Computed values

Fm-3m Au(111) on P-3m1 CaMg2As2(0001)
functional: r2SCAN+rVV10 with HSE06 band edges
remark: this method failed a lab check: a barrier's change between two metals on one substrate
electron barrier: 1.28 eV
hole barrier: 0.566 eV

Im-3m Na(110)/I41/amd ThCl4(101)
functional: r2SCAN+rVV10 with HSE06 band edges
remark: this method failed a lab check: a barrier's change between two metals on one substrate
electron barrier: 0.423 eV
hole barrier: 4.66 eV

Cr(110)/LiF(001) (rock salt structure)
functional: r2SCAN+rVV10 with HSE06 band edges
electron barrier: 5.87 eV

Fm-3m Ag(100) on I4/mmm Ba4As2O(001)
functional: r2SCAN+rVV10 with HSE06 band edges
remark: this method failed a lab check: a barrier's change between two metals on one substrate
electron barrier: 0.260 eV
hole barrier: 0.873 eV

Pmmn CuTe(001)/R-3c Al2O3(0001)
functional: r2SCAN+rVV10 with HSE06 band edges
remark: this method failed a lab check: a barrier's change between two metals on one substrate
electron barrier: 6.26 eV
hole barrier: 1.94 eV

I4/mcm CuAl2(110) on F-43m SiC(110)
functional: r2SCAN+rVV10 with HSE06 band edges
remark: this method failed a lab check: a barrier's change between two metals on one substrate
electron barrier: 0.516 eV
hole barrier: 1.71 eV

ZrSi2/CdS(0001) contact
functional: r2SCAN with HSE06 band edges
remark: this method failed a lab check: a barrier's change between two contacts on one III–V crystal; this method failed a lab check: a barrier's change between two nitrides or other such compounds on Si or Ge
electron barrier: -0.159 eV
hole barrier: 2.32 eV

I41/amd YSi2(001)/Pn-3m Ag2O(110)
functional: r2SCAN+rVV10 with HSE06 band edges
remark: this method failed a lab check: a barrier's change between two metals on one substrate
electron barrier: 0.201 eV
hole barrier: 0.829 eV